Calculated properties

NaLi2C12 [P6/mmm, No. 191]; DFT-r2SCAN; formation energy: 0.03 eV/atom
radon difluoride [P63/mmc, No. 194]; HSE06+D3; formation energy: -0.83 eV/atom
NaRhGeO4 [P21/m]; DFT-r2SCAN; density: 5.15 g/cm³; energy above competing phases: -7 meV/atom; cohesive energy: 4.67 eV/atom
ZnAlAsS [R3m, No. 160], temperature: 300, grain: 20; DFT-r2SCAN; lattice thermal conductivity along c at 300 K by the Boltzmann equation in r2SCAN: 17.27 W/(m K)
Li2Mg4Pd4GeSb3 [Cmm2, No. 35]; r2SCAN+rVV10; formation energy: -0.62 eV/atom
Tm3Mg11 [Immm], (147) surface; DFT-r2SCAN; surface energy: 0.92 J/m2
Fe8Co2Ga [C2/m]; DFT-r2SCAN; volume: 11.7 Å³/atom
Ti5Ru5Sb [P3m1, No. 156]; r2SCAN+rVV10; shear modulus: 92 GPa; Young's modulus: 239 GPa